Simulation summary

formula	system	method	κ_Eckart (highest TS, 100 °C)	κ_Eckart (highest TS, 200 °C)	κ_Eckart (highest TS, 300 °C)	κ_Eckart (highest TS, 400 °C)
gas-phase reaction MoOF4 + Si(OH)(OSiH3)3 → MoO(OH)F3 + SiF(OSiH3)3	second reactant: a molecular model of a lone silanol; surface modeled: silica	ωB97M-V//ωB97X-D3(BJ)	1	1	1	1